With revPBE0, we obtain for β-Ge$_{3}$N$_{4}$ (P6$_{3}$/m) a theoretical largest E$_{g}$ near the Fermi energy of 4.512 eV and a theoretical HOMO-LUMO gap of 4.512 eV.